Calculated properties

[LDA] monoclinic tantalum tungsten carbide (Ta₃WC₄) (space group C2/m): density of states within about 0.4 eV of the Fermi energy = 0.352 states/eV per atom
[GGA-PBEsol] orthorhombic barium magnesium arsenide (Ba₂MgAs₂) (space group Cmc2₁): Debye temperature from elastic constants = 227.9 K